Computed values

compound; space group; case; theory; average nearest-neighbor distance [Å]; film thickness measured between the outermost atomic centers [Å]; smallest interatomic separation [Å]
Ti3O5; Cmcm; (001) surface, 14.9 Å film; PBEsol; 1.898; 13.57; 1.771